First-principles data

1. LuAgTe2 [P-3m1]: r2SCAN+rVV10 hole mass (in the ab plane) 0.22 m_e, hole mass (along c) 0.64 m_e
2. Rb2UTaS6 [R-3m]: r2SCAN+rVV10 hole mass (in the ab plane) 0.99 m_e, hole mass (along c) 1.0 m_e
3. AgCuF3 [P-1]: r2SCAN meta-GGA hole mass (at 2° from c) 4.2 m_e, hole mass (at 43° from b) 6.5 m_e, hole mass (at 43° from the normal to the bc plane) 7.2 m_e
4. NaYZn2F8 [I422]: r2SCAN meta-GGA hole mass (in the ab plane) 8.3 m_e, hole mass (along c) 1.7 m_e
5. Sr5Si2As6 [Pbam]: r2SCAN+rVV10 hole mass (along c) 0.19 m_e, hole mass (along b) 3.1 m_e, hole mass (along a) 6.0 m_e
6. CsAg2(SeO3)2 [P-1]: r2SCAN meta-GGA hole mass (at 10° from [10−1]) 0.77 m_e, hole mass (at 19° from [101]) 4.6 m_e, hole mass (at 13° from b) 27 m_e
7. Tl2AuAsBr6 [P1]: r2SCAN+rVV10 hole mass (at 9° from [110]) 0.46 m_e, hole mass (at 11° from [101]) 1.7 m_e, hole mass (at 14° from [011]) 3.9 m_e
8. CeGdO2Br2 [P4mm]: r2SCAN+rVV10 hole mass (in the ab plane) 27 m_e
9. CsLiIn2Br8 [R32]: r2SCAN+rVV10 hole mass (in the ab plane) 2.2 m_e, hole mass (along c) 4.9 m_e
10. tetragonal scheelite lutetium orthoniobate: r2SCAN meta-GGA hole mass (in the ab plane) 2.2 m_e, hole mass (along c) 6.4 m_e
11. NiCr2O6 [P-1]: r2SCAN+U hole mass (at 8° from the normal to the ab plane) 1.7 m_e, hole mass (at 5° from [110]) 2.5 m_e
12. Sr2(PO4)Cl [Pbcm]: r2SCAN meta-GGA hole mass (along b) 2.7 m_e, hole mass (along a) 3.5 m_e, hole mass (along c) 27 m_e
13. Li6IrO6 [R-3]: r2SCAN meta-GGA hole mass (in the ab plane) 4.2 m_e, hole mass (along c) 4.2 m_e
14. RbMgMnCl6 [C2]: r2SCAN+U+rVV10 hole mass (at 4° from a) 5.0 m_e, hole mass (along b) 17 m_e, hole mass (at 4° from the normal to the ab plane) 50 m_e
15. K2SBr2Cl4 [I4/m]: r2SCAN+rVV10 hole mass (in the ab plane) 3.0 m_e, hole mass (along c) 0.75 m_e
16. CsSeF6 [R-3m]: r2SCAN meta-GGA hole mass (in the ab plane) 35 m_e
17. C4H3AgN2O [P21/c]: r2SCAN+rVV10 hole mass (at 9° from c) 0.91 m_e, hole mass (along b) 3.2 m_e, hole mass (at 9° from the normal to the bc plane) 4.6 m_e
18. YBO3 [Ama2]: r2SCAN meta-GGA hole mass (along a) 0.89 m_e, hole mass (along b) 3.9 m_e, hole mass (along c) 8.7 m_e
19. Sr6N2Po3 [I4/mmm]: r2SCAN+rVV10 hole mass (in the ab plane) 0.88 m_e, hole mass (along c) 2.6 m_e
20. CsBaMnO4 [Pnma]: r2SCAN+U hole mass (along b) 3.6 m_e, hole mass (along a) 9.8 m_e, hole mass (along c) 16 m_e
21. C24H18Cl2N4O2 [P-1]: r2SCAN+rVV10 hole mass (at 12° from the normal to the ac plane) 0.66 m_e, hole mass (at 10° from a) 2.9 m_e, hole mass (at 2° from the normal to the ab plane) 29 m_e
22. IrSe2 (iridium(IV) selenide) [P-1]: r2SCAN+rVV10 hole mass (at 31° from the normal to the bc plane) 0.22 m_e, hole mass (at 17° from the normal to the ac plane) 1.3 m_e, hole mass (at 8° from [10−1]) 1.8 m_e
23. Cs2RbAl3F12 [R-3m]: r2SCAN meta-GGA hole mass (in the ab plane) 17 m_e, hole mass (along c) 13 m_e
24. CsGaTe2 [C2/c]: r2SCAN+rVV10 hole mass (along a) 0.63 m_e, hole mass (along b) 0.63 m_e